First-principles data

We ran r2SCAN on In substituting for Sc in ScTe2 (C2/m) (1 in 10) (remark: doubtful: the cells may differ in a second way, such as a distortion that only some of them made, so their differences needn't come from the stated change) and found that its average DOS within approximately ±0.4 eV of the Fermi level is 0.169 states/eV per atom.
We ran HSE06 on ordered Hg0.5Zn0.5S0.5Te0.5 (Cm, No. 8) and found that its average distance from Te to its 4 nearest neighbors is 2.724 Å.